We ran DFT-r2SCAN on MgCd2SSe2 [#71] and found that its formation energy from the elements is -0.95 eV per atom.